r2SCAN + T-matrix and Boltzmann transport run on wurtzite AlN [P6_3mc], Re-on-Al substitution, neutral, averaged over directions (remark: this method missed its lab check) finished: lattice thermal conductivity κL (300 K, 1e17 defects/cm³) = 340 W/(m K), lattice component of the thermal conductivity at 300 K with 1 × 10¹⁸ defects per cm³ = 315 W/(m K), lattice thermal conductivity κl (300 K, 1e19 defects/cm³) = 230 W/(m K), lattice thermal conductivity κL (300 K, 1e20 defects/cm³) = 100 W/(m K), phonon heat conductivity for 1 × 10²¹ defects per cubic centimeter at 300 K = 26.2 W/(m K)
PBEsol (partly with r2SCAN force constants) + T-matrix and Boltzmann transport run on BN [F-43m], F-on-N substitution, charge +2, no free-carrier scattering, 1e20 defects/cm³ (remark: the same calculation in r2SCAN missed its lab check on dopants that give free carriers) finished: lattice thermal conductivity κL at 300 K in the mass-only approximation for defect scattering = 814 W/(m K)
HSE06 (partly with r2SCAN force constants) + T-matrix and Boltzmann transport run on zinc-blende SiC, Fe-on-C substitution, charge +1, 1 unpaired electron, Fe relaxed off the site, like an interstitial beside a vacancy, no free-carrier scattering (remark: the same calculation in r2SCAN missed its lab check on dopants that give free carriers; the defect's scattering is probably a little low; leaves out scattering by the defect's spin or reorientation; may not be converged in the phonon mesh; rough, as it's largely extrapolated to long waves; from a small supercell, whose images affect the defect strongly) finished: phonon heat conductivity for 1 × 10²¹ defects per cubic centimeter at 300 K = 64.3 W/(m K)
PBEsol (partly with r2SCAN force constants) + T-matrix and Boltzmann transport run on zinc-blende GaAs [F-43m], Zn on Ga's site, charge -1, no free-carrier scattering, 1e20 defects/cm³ (remark: the same calculation in r2SCAN missed its lab check on dopants that give free carriers; the change in the bonds probably reaches beyond the atoms calculated) finished: lattice thermal conductivity κL at 300 K in the mass-only approximation for defect scattering = 35.9 W/(m K)
HSE06 (partly with r2SCAN force constants) + T-matrix and Boltzmann transport run on alpha-GaN, Na-on-Ga substitution, charge -2, no free-carrier scattering, 1e20 defects/cm³, averaged over directions (remark: the same calculation in r2SCAN missed its lab check on dopants that give free carriers; the defect's scattering is probably a little low) finished: κ_lat at 300 K with the defect modeled as a pure force-constant perturbation = 118 W/(m K)
HSE06 (partly with r2SCAN force constants) + T-matrix and Boltzmann transport run on MgO [Fm-3m], Zr-on-Mg substitution, charge +2, no free-carrier scattering, 1e20 defects/cm³ (remark: the same calculation in r2SCAN missed its lab check on dopants that give free carriers; the defect's scattering is probably a little low) finished: phonon thermal conductivity at 300 K with mean free paths limited to 20 nm by boundary scattering = 15.8 W/(m K), phonon thermal conductivity at 300 K with mean free paths limited to 100 nm by boundary scattering = 23.9 W/(m K), phonon thermal conductivity at 300 K with mean free paths limited to 1000 nm by boundary scattering = 31.9 W/(m K)
PBEsol (partly with r2SCAN force constants) + T-matrix and Boltzmann transport run on ZnInGaO4 [R3m], Zr-on-In substitution, ordered model, charge +1, no free-carrier scattering, 1e20 defects/cm³, averaged over directions (remark: the same calculation in r2SCAN missed its lab check on dopants that give free carriers; the defect's scattering is probably a little low; the change in the bonds probably reaches beyond the atoms calculated; the real, disordered material conducts heat much less well) finished: κ_lat at 300 K with the defect modeled as a pure force-constant perturbation = 22.2 W/(m K)
HSE06 (partly with r2SCAN force constants) + T-matrix and Boltzmann transport run on wurtzite ZnO [P63mc], Na on Zn's site, charge -1, no free-carrier scattering, 1e20 defects/cm³, averaged over directions (remark: the same calculation in r2SCAN missed its lab check on dopants that give free carriers; the defect's scattering is probably a little low) finished: κ_lat at 300 K with the defect modeled as a pure force-constant perturbation = 43.6 W/(m K)